First-principles data

| Compound | Space group | Method | Formation enthalpy [eV/atom] |
|---|---|---|---|
| intermetallic FePd₂Cu | I4/mmm, No. 139 | r²SCAN | -0.17 |